DFT results

Task: estimate the DFT (r2SCAN) result for V_O with added F near the a-HfO2/a-InGaZnO4 interface (depth in a-HfO2 = 5.7 Å, relative to interface 1) (remark: one site in one model; a lower structure may be missing; not checked against measurements).
Answer: E_b(F) referenced to F interstitial 5.5 Å inside a-HfO2, bound > 0, E_F = E_V of a-InGaZnO4 -0.64 eV, fluorine binding energy with respect to interstitial F 5.5 Å into amorphous HfO2 (positive = bound), Fermi level in the middle of the amorphous InGaZnO4 band gap 0.87 eV and E_b(F) referenced to F interstitial 5.5 Å inside a-HfO2, bound > 0, E_F = E_C of a-InGaZnO4 1.23 eV